Task: estimate the HSE06 result for BaHf4N6 (Cmcm, no. 63).
Answer: calculated smallest direct gap 1.25 eV, calculated E_g (with SOC) 1.24 eV and calculated smallest direct gap including spin–orbit coupling (SOC) 1.24 eV

Q: What does r2SCAN give for Y3PdAu2In3 (P-62m)?
A: The N_4d(E_F) of Y in states/(eV·Y atom) is 0.62, the N_4d(E_F) of Pd in states/(eV·Pd atom) is 0.13, the N_5d(E_F) of Au in states/(eV·Au atom) is 0.060, the N_5s(E_F) of In in states/(eV·In atom) is 0.029 and the N_5p(E_F) of In in states/(eV·In atom) is 0.38.

Q: What does r2SCAN give for PdSe (P42/mmc)?
A: The incompressibility is 90 GPa.

Task: estimate the r2SCAN result for ScPt7P2 (I4/mmm, no. 139).
Answer: formation energy from the elements -0.7 eV per atom

Q: What does r2SCAN shifted to the HSE06 gap give for AgZnF6 (R-3, no. 148)?
A: The calculated absorption onset energy minus bandgap is 0.13 eV, the threshold energy for direct absorption of 10 per micrometer is 1.73 eV, the α_dir(589 nm) is 18 per μm and the limiting efficiency of a 0.5-micrometre-thick solar cell based on the direct absorption spectrum is 26.7 %.

Q: What does r2SCAN give for BaCa2Ag3 (P4/mmm, no. 123)?
A: The reflectance at a wavelength of 450 nm is 56 %, the reflectance at a wavelength of 550 nm is 51 %, the reflectance at a wavelength of 633 nm is 47 % and the reflectance at a wavelength of 650 nm is 48 %.

Task: estimate the r2SCAN result for La2Ni4AlGe3 (P-4m2, no. 115).
Answer: Im ε_inter at ħω = 3 eV 11 and Im ε_inter at ħω = 5 eV 8.7

Task: estimate the r2SCAN result for ordered Sn0.125Ge0.875 (P-43m, no. 215).
Answer: solar absorptance of an opaque sample 56 %, daylight transmittance of a 10 nm film 28 % and average interband contribution to Im(ε) in the 800–2500 nm range 5.3

Q: What does r2SCAN give for Nb2PdGa (P4/mmm, no. 123)?
A: The real part of the dielectric constant at a wavelength of 633 nm is -8.8 and the ε″(633 nm) is 19.

Task: estimate the r2SCAN+rVV10 result for Pd3VSe4 (P-43m, no. 215).
Answer: unscreened Drude plasma energy 2.41 eV, lowest plasmon energy 15.08 eV, solar absorptance of an opaque sample 60 %, daylight transmittance of a 10 nm film 55 % and average interband contribution to Im(ε) in the 800–2500 nm range 13

Task: estimate the r2SCAN+rVV10 result for Cs4CuAgP2 (C2/m, no. 12).
Answer: number of electrons in occupied 3p states per P atom 4.6 and band center ε_3p − E_VBM of occupied P states -1.49 eV

Task: estimate the r2SCAN result for ScPO4·2H2O (P21/c).
Answer: C11 116 GPa, C12 51.2 GPa, C13 26.1 GPa, C22 93.4 GPa, C23 27.7 GPa and C33 122 GPa

Task: estimate the r2SCAN+U+rVV10 result for K2Co(CO3)2·4H2O (P21/c).
Answer: number of electrons in occupied 3p states per K atom 6.0, band center ε_3p − E_VBM of occupied K states -11.90 eV, number of electrons in occupied 3d states per Co atom 7.2, band center ε_3d − E_VBM of occupied Co states -2.11 eV, number of electrons in occupied 1s states per H atom 0.4 and band center ε_1s − E_VBM of occupied H states -7.74 eV

Q: What does r2SCAN+U+rVV10 give for MgV2Br6 (C2/m, no. 12)?
A: The nearest-neighbour V–Br distance is 2.65 angstrom and the nearest-neighbour Mg–Br distance is 2.66 angstrom.

Task: estimate the r2SCAN+U result for Ca2FeSbO6 (I4/m, no. 87).
Answer: formation energy from the elements -2.4 eV per atom

Q: What does r2SCAN give for AgBO2 (Cc, no. 9)?
A: The hydrostatic pressure coefficient of the energy gap is 233 meV/GPa, the calculated ∂E_g/∂(ln V) is -2.45 eV, the calculated dE_g^dir/d ln V is -1.77 eV and the bulk modulus is 10.5 GPa.